Formula	Symmetry	Case	Theory	E_f [eV/atom]
Hf₂Sn₃S₉Se	#8	freestanding sheet, 1L	r2SCAN+D3(BJ)	-1.0
Zr₆C₄NO	#12	-	r²SCAN	-1.6
Na3CuHg2Ge2S8	C2	-	r²SCAN	-0.6
Na₂YScSe₄	#10	-	r²SCAN	-1.9